Calculated properties

Formula  Symmetry  Case  Functional  Remark  Result
gas-phase ion-pair formation e⁻ + InMe2Et → InMe2⁺ + C2H5⁻ + e⁻  -  -  CCSD(T)//ωB97X-D3(BJ)  not checked against measurements  thermodynamic threshold energy at 0 K 8.59 eV
Ta(N(CH3)2)3(NH3) adsorbed on N-terminated ε-TaN(10-11)  -  -  RPBE//rev-vdW-DF2  the same calculation in rev-vdW-DF2 missed its lab check  formation energy w.r.t. Ta(s) + CH4(g) + NH3(g) + H2(g) 5.21 eV
a free-standing (112) film of 8 cation layers cut from tetragonal (P42/nmc) ZrO2  -  indexed on a 3.6 × 3.6 × 5.2 Å cell, 2×1 cell, bare  r2SCAN on r2SCAN+rVV10 geometries  not checked against measurements  total energy of the corresponding bulk phase relative to the bulk m-phase (P21/c) 79.8 meV per cation
wurtzite GaN  P63mc  N-site F complexed with N-site F, ground-state structure at each charge state q  DFT (r2SCAN)  not checked against measurements  (2+/0) CTL above the VBM 1.98 eV; d(ET − EV)/dp, +2/0 level -8 meV/GPa; pressure dependence of the (+2/0) level depth below EC, d(EC − ET)/dP 43 meV/GPa